{"compound": "gas-phase dissociative ionization e⁻ + Pt(OH)(hfac) → Pt(hfac) + OH⁺ + 2 e⁻", "system": "hfac: hexafluoroacetylacetonato", "method": "PBE0-D3(BJ)//ωB97X-D3(BJ)", "remark": "not checked against measurements", "thermochemical threshold at 0 K [eV]": 16.39}
{"compound": "interstitial Ni atom in a-SiOₓ (x = 1.5)", "system": "q = 0, average of the lowest-energy sites of the cells", "method": "HSE06 on r2SCAN geometries", "remark": "not checked against measurements; the glass is a bond-switching model", "E_sol (ref. free Ni atom) [eV]": -1.86}
{"compound": "monoclinic HfO2", "space_group": "P21/c", "system": "Cr_Hf, q = -1, S = 3/2, without phonon–carrier scattering, orientational average", "method": "PBEsol (partly with r2SCAN force constants) + T-matrix and Boltzmann transport", "remark": "the same calculation in r2SCAN missed its lab check on dopants that give free carriers; the defect's scattering is probably a little low; leaves out scattering by the defect's spin or reorientation; the host's anharmonic force constants fit less well than usual", "phononic thermal conductivity at 300 K with 1 × 10¹⁷ defects per cubic centimeter [W/(m·K)]": 13.1, "lattice thermal conductivity at 300 K for a defect concentration of 1 × 10¹⁸ cm⁻³ [W/(m·K)]": 13.1, "phonon contribution to the thermal conductivity at 300 K with 1 × 10¹⁹ defects per cm³ [W/(m·K)]": 13.0, "lattice contribution to the thermal conductivity at 300 K with 1 × 10²⁰ defects per cm³ [W/(m·K)]": 11.8, "κph (T = 300 K, n_def = 1 × 10²¹ cm⁻³) [W/(m·K)]": 7.69}
{"compound": "rutile GeO2", "system": "S_O, zero net charge", "method": "PBEsol (partly with r2SCAN force constants) + T-matrix", "remark": "not checked against measurements", "f_res,min from the phonon scattering phase shifts, sharp or broad resonance [THz]": 3.9}
{"compound": "gas-phase dissociative ionization e⁻ + Nb(O)HEt2 → NbHEt2⁺ + O + 2 e⁻", "method": "CCSD(T)//ωB97X-D3(BJ)", "remark": "not checked against measurements; some of this molecule's thresholds have a large triples correction", "thermochemical threshold at 0 K [eV]": 14.25}
{"compound": "polar orthorhombic (Pca21) HfO2 with Sr on 3.12% of the cation sites and W on 3.12% of the cation sites", "system": "zero external stress, single Hf30SrWO64 SQS cell, lowest-lying free (unconstrained) switching path found, 32-f.u. cell", "method": "r2SCAN+rVV10", "remark": "not checked against measurements; its saddle is one of uniform reversal", "switching barrier Eb [meV per formula unit]": 50.0}
{"compound": "alpha-quartz SiO2", "space_group": "P3221", "system": "Hf_Si–S_O pair, q = +1, S = 1/2, approximately C1 symmetry", "method": "DD-PBE0 on HSE06 geometries", "net unpaired spin on all hafnium atoms combined [electrons]": -0.01, "net unpaired spin on all oxygen atoms combined [electrons]": 0.11, "net unpaired spin on all sulfur atoms combined [electrons]": 0.89, "net unpaired spin on all silicon atoms combined [electrons]": 0.01}
{"compound": "ordered Sc0.125Al0.875N", "space_group": "Cm", "system": "K_Al, chemically ordered alloy, 2a site, 4 N neighbors, mean bond length 1.91 Å", "method": "HSE", "remark": "a lower state may be missing", "zero-phonon line energy E_ZPL for capture of an electron by the defect with charge -1 [eV]": 3.23, "reorganisation energy λ for electron capture by a centre of charge -1 [eV]": 0.81, "⟨ħω⟩ (e⁻ capture, initial q = -1) [meV]": 74, "lower bound on the Huang–Rhys factor S for electron capture in charge state -1": 11.0, "classical electron capture barrier ΔEb (initial charge -1) [eV]": 1.81, "free-to-bound emission peak (radiative electron capture, initial q = -1) [eV]": 2.42}
{"compound": "a-InGaZnO (In:Ga:Zn = 3:2:1)", "system": "O atom (bonded to 3 In and 1 Zn; 3.00 Å from the defect) at interstitial H (charge +1; as a hydroxyl; nearest metals Zn at 2.4 Å, Ga at 2.5 Å, Zn at 2.5 Å, In at 2.9 Å and In at 3.1 Å)", "method": "r²SCAN", "remark": "not checked against measurements; a learned potential made the glass; without the cell's charged background, about 0.2 eV higher per unit of positive charge; with the core hole its sign may differ", "O 1s binding energy shift in the initial-state approximation, relative to the O mean in the pristine film [eV]": -0.47, "initial-state O 1s core-level binding energy shift relative to the same atom in the defect-free structure [eV]": -0.01}
{"compound": "Ni at the Σ19 (331)[1-10] symmetric-tilt GB of fcc Cu", "system": "solute in place of Cu, solute density per area 3.59 nm⁻²", "method": "PBEsol + Landauer transport", "remark": "the same calculation in r2SCAN missed its lab check on pure metals' clean boundaries; the solute hardly binds there; the solute's site lies off the boundary plane; may not be converged", "solute contribution to the specific grain boundary resistance [fΩ m²]": 0.030, "Sharvin-corrected specific resistance [fΩ m²]": 0.281, "mean electron reflectivity [%]": 24.6, "Landauer–Büttiker conductance per unit area [×10¹⁵ S/m²]": 0.8729}
{"compound": "reactant complex of the gas-phase insertion SiH(N(CH3)2)3 + SiF2 → CH3N(CH3)Si(N(CH3)2)(SiHF2)N(CH3)CH3", "system": "spin singlet", "method": "ωB97M-V//ωB97X-D3(BJ)", "remark": "not checked against measurements", "ΔH(298 K) relative to separated reactants [kJ mol⁻¹]": -64.6}
{"compound": "amorphous gallium zinc oxide with an atomic Ga:Zn ratio of 1:1", "system": "Ga atom (bonded to 4 O; 3.07 Å from the defect) at interstitial H (charge -1; as a hydroxyl; nearest metals Zn at 2.2 Å, Zn at 2.4 Å, Ga at 2.5 Å, Ga at 3.0 Å and Ga at 3.0 Å)", "method": "HSE06 on r2SCAN geometries", "remark": "such values missed their lab check; a learned potential made the glass; metals trap two of the electrons; includes a lasting rearrangement of the glass", "⁷¹Ga quadrupole coupling constant (C_Q) [MHz]": -5.3}
{"compound": "AlH(N(CH3)2) adsorbed on Al/Cu-terminated η2-CuAl(001) (axes b < c < a)", "method": "optB88-vdW//rev-vdW-DF2", "remark": "the same calculation in rev-vdW-DF2 missed its lab check", "formation energy (reference phases: Al(s), CH4(g), NH3(g), H2(g)) [eV]": -0.09}
{"compound": "(0001) face of beta-Si3N4 carrying 6.0 NH2 sites and 6.0 NH sites per nm²", "system": "band of the Si-N stretch of NH2 bonded to Hf and Si (one mode per cell) at the reacting site after the step N-H* + Hf(NEtMe)4 → N-Hf(NEtMe)3* + HNEtMe, cell covering 1.5 square nanometres", "method": "rev-vdW-DF2", "remark": "such values missed their lab check in r2SCAN+rVV10; the product may have lower forms", "harmonic vibrational frequency [cm-1]": 770}
{"compound": "amorphous Ga2O3", "system": "O atom (neighbours Ga at 1.86 Å (which has 4 O), Ga at 1.88 Å (4 O), Ga at 1.91 Å (4 O); 3.26 Å from the defect) at an O vacancy holding one H (charge +1; as H on metal; the missing O was bonded to 3 Ga; nearest metals Ga at 1.9 Å, Ga at 2.1 Å, Ga at 2.1 Å, Ga at 3.0 Å and Ga at 3.2 Å)", "method": "HSE06 ΔSCF on r2SCAN geometries", "remark": "not checked against measurements; a learned potential made the glass; without the cell's charged background, about 0.2 eV higher per unit of positive charge", "ΔBE(O 1s) relative to the O mean in the defect-free film [eV]": 0.36}
{"compound": "SiH2Cl2 adsorption complex on clean Re(0001)", "system": "coverage 0.95 × 10¹⁴ cm⁻², molecular state", "method": "r2SCAN+rVV10", "remark": "partly dissociated, with a bond stretched by over 18%; at best metastable, as a reacted form is lower in r2SCAN+rVV10", "E_def(surface) [eV]": 0.18, "distortion energy of the adsorbate, E_dist,ads [eV]": 2.26, "interaction energy of adsorbate and substrate frozen in their adsorbed geometries [eV]": -5.45, "ΔEc,nl on adsorption (nonlocal dispersion term) [eV]": -0.49, "ΔZPE_ads [eV]": -0.05, "largest harmonic wavenumber of the adsorbed species [cm-1]": 1703}
{"compound": "amorphous In-Ga-Zn oxide (In:Ga:Zn = 1:3:2)", "system": "Ga atom (bonded to 4 O; 3.78 Å from the defect) at interstitial H (charge -1; as H on metal; nearest metals In at 1.9 Å, Ga at 1.9 Å, Zn at 2.0 Å, Ga at 3.1 Å and Ga at 3.3 Å)", "method": "r²SCAN", "remark": "not checked against measurements; a learned potential made the glass; usually not the lowest form at this charge; without the cell's charged background, about 0.2 eV higher per unit of positive charge; with the core hole its sign may differ", "Ga 1s binding energy shift in the initial-state approximation, relative to the Ga mean in the pristine film [eV]": 0.28, "initial-state Ga 1s core-level binding energy shift relative to the same atom in the defect-free structure [eV]": -0.06}
{"compound": "ZnTe", "space_group": "F-43m", "system": "vacancy of Te next to a vacancy of Zn, in its lowest form at each charge", "method": "HSE", "remark": "not checked against measurements", "lowest eigenvalue of the elastic dipole tensor in charge state 0 (positive for lattice expansion) [eV]": -0.5, "middle principal value of the elastic dipole tensor Pij at q = 0 (positive = expands the crystal) [eV]": 1.9, "P1 in the 0 charge state (elastic dipole principal values ordered P1 ≥ P2 ≥ P3, positive for dilatation of the crystal) [eV]": 1.9}
{"compound": "ordered Mg0.75Cd0.25Te", "space_group": "P-43m", "system": "Cu_Mg, ordered phase of the alloy", "method": "r2SCAN+rVV10 with HSE06 band edges", "remark": "spin-orbit coupling matters here, and is left out; less sure for a partly filled d or f shell; the host's gap may be too narrow; this method missed its lab check", "(0/+) thermodynamic transition level above the valence band edge [eV]": 0.30, "(0/+) thermodynamic transition level below the conduction band edge [eV]": 2.45, "(−/0) thermodynamic transition level above the valence band edge [eV]": 0.93, "(−/0) thermodynamic transition level below the conduction band edge [eV]": 1.83}
{"compound": "the product complex of the gas-phase ligand exchange Rh(hfac)(CO)2 + SiH2Cl2 → RhH(CO)2 + SiHCl2OC(CF3)(CHC(CF3)(O))", "system": "singlet; hfac: hexafluoroacetylacetonate", "method": "ωB97M-V//ωB97X-D3(BJ)", "remark": "not checked against measurements", "ΔH(298 K) relative to separated reactants [kJ mol⁻¹]": 0.6}
{"compound": "VN/ZnO/VN stack in short circuit ((0001)-oriented wurtzite film, V-terminated (111) electrodes)", "system": "slab spanning 8 cation planes, NaCl-structure VN constrained to the film's in-plane lattice, one domain", "method": "RPBE on r2SCAN+rVV10 geometries", "remark": "the same calculation in r2SCAN+rVV10 missed its lab check; an electrode reconstructed; an interface reacted; carriers spilled into the film in r2SCAN+rVV10, so barriers and fields reflect a pinned band edge, not the interface; includes any change in the interface's bonding", "ΔφBn on switching P from pointing toward the electrode to pointing away from it [eV]": -1.05}
{"compound": "amorphous In-Ga oxide (In:Ga = 1:5)", "system": "Ga atom (bonded to 5 O at 1.84 to 2.05 Å), defect-free, quenched sample 8", "method": "r2SCAN with semicore states", "remark": "such values missed their lab check; a learned potential made the glass", "⁷¹Ga quadrupole coupling constant (C_Q) [MHz]": -13.0}
{"compound": "clean InAs(001)-β2(2×4)", "system": "reaction Ga(C2H5)3(g) → Ga(C2H5)2* + C2H5* (dissociative adsorption; Ga(C2H5)2 goes to the As atom and C2H5 to the In atom) at a threefold atom at the trench's edge and the dimer atom that it bears (bare In and bare As), 2.96 nm² cell", "method": "RPBE//r2SCAN+rVV10", "remark": "not checked against measurements", "E_ads of the unreacted molecule (negative = bound) [eV]": 0.39, "reaction energy relative to the separated reactants [eV]": -0.11}
{"compound": "gaseous MoFCl4", "system": "name: tetrachlorofluoromolybdenum", "method": "binary-encounter-Bethe (BEB) theory on Hartree-Fock orbitals with an ωB97M-V threshold", "remark": "not checked against measurements; its ionization threshold is unsure", "total ionization cross section at an incident electron energy of 10 eV [Å²]": 0.0112, "total ionization cross section at an incident electron energy of 12 eV [Å²]": 0.144, "total ionization cross section at an incident electron energy of 15 eV [Å²]": 1.30}